First-principles data

## InGaAsSb(110) surface (space group #17), slab thickness = 8.6 Å
DFT-HSE06 results
ionization energy: 5.08 eV

## In₄NP₃(11-20) surface (space group #156), slab thickness = 4.0 Å
DFT-r2SCAN results
ionization energy: 5.63 eV

## HfSTe (space group Pm), sheet, 1 layer
HSE06+D3(BJ) results
remark: doubtful: the cells may differ in a second way, such as a distortion that only some of them made, so their differences needn't come from the stated change
ionization energy: 5.26 eV

## NaLuPo2 (space group R-3m), (11-20) surface, 6.6 Å film
DFT-r2SCAN results
ionization energy: 4.34 eV

## CdHgZnTe3 (space group P3m1), (11-20) surface, 4.5 Å film
DFT (LDA) results
ionization energy: 5.49 eV

## Ba₂Ag₂S₂Se(001) surface (space group #12), slab thickness = 11.9 Å
rev-vdW-DF2 results
ionization energy: 4.55 eV

## HgC₄N₂H₄Br₂(100) surface (space group #12), slab thickness = 6.0 Å
MS2 results
ionization energy: 5.85 eV

## AlSb (space group P42/mnm), (100) surface, 11.2 Å film
PBEsol+D3(BJ) results
ionization energy: 4.87 eV
experiment: AlSb (phase not stated): ionisation energy = 5.22 eV (photothreshold)

## Ag₂Cr₂SiS₆(010) surface (space group #12), slab thickness = 15.4 Å
MS1 results
remark: not the ground state
ionization energy: 5.39 eV

## GeS₂ (germanium disulphide) (space group #43), (010)-oriented surface, slab thickness = 15.0 Å
DFT-r2SCAN results
ionization energy: 6.48 eV

## LiNbO₂ (lithium niobite) (space group #160), (11-20)-oriented surface, slab thickness = 8.7 Å
r2SCAN+D3(BJ) results
ionization energy: 3.14 eV

## Ag₂GeSTe₂(010) surface (space group #36), slab thickness = 10.9 Å
DFT-HSE06 results
ionization energy: 5.57 eV